compound; symmetry; method; formation energy [eV/atom]
orthorhombic perovskite neodymium scandium oxide; -; r²SCAN+rVV10; -3.9
cubic BaSrInNbO6; F-43m, no. 216; r²SCAN+rVV10; -2.9
AgMg2InS4; Cm; r²SCAN+rVV10; -1.1
triclinic Sr4Mg4HgCo3(PO4)8; P1, no. 1; r²SCANh; -2.7